Computed values

bixbyite In2O3 by r²SCAN → heat of formation -1.85 eV atom⁻¹ [lab value: formation enthalpy -930.9 kJ/mol (298 K)]
Zn5InTe6 (R3m) by r²SCAN → heat of formation -0.52 eV atom⁻¹
monoclinic Y2HfSnW2O12 (Pc, No. 7) by r²SCAN → heat of formation -2.90 eV atom⁻¹
Ni4Zn2GaGe (P4/mmm) by r²SCAN → heat of formation -0.28 eV atom⁻¹